| Compound | Space group | Case | Functional | Lowest of the three local vibrational mode energies of Br (host atoms fixed) [meV] | Intermediate ħω of the three localized Br modes in a rigid host lattice [meV] | Energy of the highest of the three local vibrational modes of Br in a frozen host lattice [meV] |
|---|---|---|---|---|---|---|
| Ti5Si3 (pentatitanium trisilicide) | P63/mcm | Br bound to the Ti vacancy, the lowest of the inequivalent Ti sites, Br next to 5 Ti and 3 Si | r²SCAN | 16 | 27 | 29 |